Computed values

SnMnCa₂Se₄ [P2/m, no. 10], neutral interstitial O atom, 32-atom cell, from the pure elements | LDA (remark: doubtful: it includes the strain energy of another functional's geometry) | ΔEf: -1.3 eV
VTi₃C₂P₂ (112̄0) [P3m1, no. 156], 6.2 Å film | GGA-PBEsol | D(E) averaged from about 0.2 eV below to about 0.2 eV above EF: 0.524 states/eV per atom
ZrCo₆Si₄ [P6̄m2, no. 187] | r²SCAN | cell parameter a: 6.463 angstrom | unit cell dimension c: 3.545 angstrom
Cd₃BeTe₃Se [R3m, no. 160] | r²SCAN | bulk modulus B: 47 GPa
TaNb5Al7 [R3m] | SevenNet-l3i5 (machine-learned potential) | transverse acoustic velocity vT in polycrystalline form: 3.019 km/s | Debye temperature from elastic constants: 395.7 K
zinc-blende beryllium polonide, neutral interstitial H atom, 32-atom cell | DD-RSH-CAM | calculated widest gap in the density of states around EF: 1.511 eV | calculated energy gap between occupied and unoccupied states: 1.511 eV | total spin moment per cell: 1 μ_B | largest single-site spin moment (m_max): 0.579 μ_B
Zn₃IrHf₄ [Pmmm, no. 47], neutral Hf vacancy defect (next to 8 Zn), 32-atom cell | MS-B86bl | D(E) averaged from about 0.4 eV below to about 0.4 eV above EF: 0.546 states/eV per atom
Pb2SSe [Pmn21], (100) surface, 8.6 Å film | GGA-PBEsol | ionization potential (IP): 4.5 eV
SnPbSe₂ [P4/nmm, no. 129] | mBEEF | calculated Eg: 0.0 eV
Mg₃SeTe₂ [Cm, no. 8] | r²SCAN | mean atomic volume: 31 Å^3/atom
Ta₂SrBa₃O₉ [P6₃/m, no. 176], neutral Ta vacancy defect, 30-atom cell | LDA (remark: doubtful: the cell, or its vacuum, may be too small for this result) | total spin moment per cell: 1.001 μ_B | largest single-site spin moment (m_max): 0.369 μ_B
Al₄Ga₃Ba [P4/mmm, no. 123], neutral interstitial H atom, 32-atom cell | HSE06 | D(E) averaged from about 0.4 eV below to about 0.4 eV above EF: 0.199 states/eV per atom
GaAg₂Sr₂ (0 1 0) [C2/c, no. 15], 12.1 Å film | r²SCAN | vacuum work function: 2.9 eV
distrontium cerate (1 0 0) [Pbam, no. 55], 6.1 Å film | GGA-PBEsol | electron affinity (EA): 2.8 eV
Zn₈Ir, slab model of the (100) surface, about 8 Å thick ({110} on the underlying cubic axes), with Cd for the outermost Zn | optPBE-vdW (remark: doubtful) | D(E) averaged from about 0.2 eV below to about 0.2 eV above EF: 0.345 states/eV per atom
CaV3O8 [C2/m] | vdW-DF2 (remark: doubtful: it includes the strain energy of another functional's geometry) | ΔEf: -2.9 eV/atom
SrGa2O4 [I-42d], neutral Sr vacancy, 28-atom cell | HSE06 | total spin moment per cell: 2 μ_B | largest single-site spin moment (m_max): 0.191 μ_B
Mo₂WTa₂Si₃ [C2/c, no. 15] | r²SCAN | cell parameter a: 11.00 angstrom | cell parameter along the b axis: 9.678 angstrom | unit cell dimension c: 5.025 angstrom
CuBSSe [Cc, no. 9] | PET-OMAD-S (machine-learned potential) | ΔEf: -0.3 eV/atom
NiTi₂B₂ [P4/mbm, no. 127], substitutional Mn impurity at the Ni site, 1 in 8 | r²SCAN | cell parameter a: 5.568 angstrom | unit cell dimension c: 3.341 angstrom | average nearest-neighbor distance at the 4-coordinate dopant site: 2.278 angstrom | ΔV_atom/V_atom: 0.137 %
MnFe2ZnN [P4/mmm], Ni substituting for Fe, 1 in 12 | SevenNet-l3i5 (machine-learned potential) | energy of substitution: -0.3 eV
K4InCl5 [I4/m] | HSE06 | ΔEf: -1.8 eV/atom
ordered Zr₀.₅Ti₀.₅Se₂ [P2/m, no. 10], substitutional Ta impurity at the Zr site, 1 in 4 | vdW-DF2 | D(E) averaged from about 0.4 eV below to about 0.4 eV above EF: 0.534 states/eV per atom
NiCu5 [Amm2], (010) surface, 3.8 Å film | GGA-PBEsol | vacuum work function: 4.6 eV